First-principles data

At the HSE06 level, Ga on In's site with added H near the interface of amorphous Al2O3 on bixbyite In2O3(001) (3.7 Å into the bixbyite In2O3 from interface 1) (remark: one site in one model; not checked against measurements) shows a binding energy (positive if bound) relative to interstitial H 7.3 Å into the bixbyite In2O3 (Fermi level at the VBM of bixbyite In2O3) of 0.06 eV, a binding energy (positive if bound) relative to interstitial H 7.3 Å into the bixbyite In2O3 (Fermi level at mid-gap of bixbyite In2O3) of 0.06 eV and a binding energy (positive if bound) relative to interstitial H 7.3 Å into the bixbyite In2O3 (Fermi level at the CBM of bixbyite In2O3) of 0.06 eV.